{"compound": "AlP/In0.25Al0.75P on In0.25Al0.75P(001)", "method": "HSE06 with spin–orbit coupling", "electron barrier from AlP into In0.25Al0.75P [eV]": 0.240, "hole barrier from AlP into In0.25Al0.75P [eV]": -0.0885, "calculated energy gap of AlP [eV]": 2.04, "calculated energy gap of In0.25Al0.75P [eV]": 2.20}
{"compound": "In0.125Ga0.875As/In0.875Ga0.125As on InP(001)", "method": "HSE06 with spin–orbit coupling", "electron barrier from In0.125Ga0.875As into In0.875Ga0.125As [eV]": -0.274, "hole barrier from In0.125Ga0.875As into In0.875Ga0.125As [eV]": 0.0273, "calculated energy gap of In0.125Ga0.875As [eV]": 0.616, "calculated energy gap of In0.875Ga0.125As [eV]": 0.369}
{"compound": "Ba0.5Sr0.5TiO3/KTaO3 interface (substrate: K0.5Ag0.5TaO3(001))", "method": "a dielectric-dependent hybrid with spin–orbit coupling", "remark": "this method failed a lab check: barrier for electrons", "electron barrier from Ba0.5Sr0.5TiO3 into KTaO3 [eV]": 0.0947}
{"compound": "β-Al0.75In0.25GaO3/β-(Al0.25Ga0.75)2O3 interface (substrate: β-(Al0.25Ga0.75)2O3(010))", "method": "a dielectric-dependent hybrid with spin–orbit coupling", "electron barrier from β-Al0.75In0.25GaO3 into β-(Al0.25Ga0.75)2O3 [eV]": -0.0240, "calculated energy gap of β-Al0.75In0.25GaO3 [eV]": 5.61, "calculated energy gap of β-(Al0.25Ga0.75)2O3 [eV]": 5.58}
{"compound": "Ba0.5Sr0.5HfO3/SrSn0.25Ti0.75O3 interface (substrate: SrSnO3(001))", "method": "a dielectric-dependent hybrid with spin–orbit coupling", "remark": "this method failed a lab check: barrier for electrons", "electron barrier from Ba0.5Sr0.5HfO3 into SrSn0.25Ti0.75O3 [eV]": -1.88}
{"compound": "In0.6875Al0.125Ga0.1875As0.875Sb0.125/InAlAs (In content 93.75%) interface (substrate: GaSb(001))", "method": "HSE06 with spin–orbit coupling", "electron barrier from In0.6875Al0.125Ga0.1875As0.875Sb0.125 into In0.9375Al0.0625As [eV]": -0.0890, "hole barrier from In0.6875Al0.125Ga0.1875As0.875Sb0.125 into In0.9375Al0.0625As [eV]": 0.126, "calculated energy gap of In0.6875Al0.125Ga0.1875As0.875Sb0.125 [eV]": 0.321, "calculated energy gap of In0.9375Al0.0625As [eV]": 0.359}
{"compound": "CdTe/ZnCdTe (Zn content 43.75%) interface (substrate: CdTe(110))", "method": "HSE06 with spin–orbit coupling", "electron barrier from CdTe into Zn0.4375Cd0.5625Te [eV]": 0.00922, "hole barrier from CdTe into Zn0.4375Cd0.5625Te [eV]": -0.0796, "calculated energy gap of CdTe [eV]": 1.27, "calculated energy gap of Zn0.4375Cd0.5625Te [eV]": 1.20}
{"compound": "In0.3125Al0.5Ga0.1875As/In0.5Al0.5As on InP(001)", "method": "HSE06 with spin–orbit coupling", "electron barrier from In0.3125Al0.5Ga0.1875As into In0.5Al0.5As [eV]": -0.0389, "hole barrier from In0.3125Al0.5Ga0.1875As into In0.5Al0.5As [eV]": 0.0700, "calculated energy gap of In0.3125Al0.5Ga0.1875As [eV]": 1.40, "calculated energy gap of In0.5Al0.5As [eV]": 1.43}
{"compound": "InAs0.6875P0.3125/In0.125Ga0.875As0.25Sb0.75 on InP(001)", "method": "HSE06 with spin–orbit coupling", "electron barrier from InAs0.6875P0.3125 into In0.125Ga0.875As0.25Sb0.75 [eV]": 0.538, "hole barrier from InAs0.6875P0.3125 into In0.125Ga0.875As0.25Sb0.75 [eV]": -0.709, "calculated energy gap of InAs0.6875P0.3125 [eV]": 0.631, "calculated energy gap of In0.125Ga0.875As0.25Sb0.75 [eV]": 0.460}
{"compound": "β-Al0.5In0.5GaO3/β-(Al0.125Ga0.875)2O3 interface (substrate: β-In0.25Ga1.75O3(010))", "method": "a dielectric-dependent hybrid with spin–orbit coupling", "electron barrier from β-Al0.5In0.5GaO3 into β-(Al0.125Ga0.875)2O3 [eV]": 0.236, "calculated energy gap of β-Al0.5In0.5GaO3 [eV]": 4.69, "calculated energy gap of β-(Al0.125Ga0.875)2O3 [eV]": 5.05}
{"compound": "HgMgS (Hg content 6.25%)/MgS interface (substrate: GaAs(001))", "method": "HSE06 with spin–orbit coupling", "electron barrier from Hg0.0625Mg0.9375S into MgS [eV]": 0.465, "hole barrier from Hg0.0625Mg0.9375S into MgS [eV]": 0.260, "calculated energy gap of Hg0.0625Mg0.9375S [eV]": 3.81, "calculated energy gap of MgS [eV]": 4.53}
{"compound": "ZnSe/ZnCdS (Zn content 56.25%) interface (substrate: GaAs(110))", "method": "HSE06 with spin–orbit coupling", "electron barrier from ZnSe into Zn0.5625Cd0.4375S [eV]": -0.338, "hole barrier from ZnSe into Zn0.5625Cd0.4375S [eV]": 0.577, "calculated energy gap of ZnSe [eV]": 2.32, "calculated energy gap of Zn0.5625Cd0.4375S [eV]": 2.56}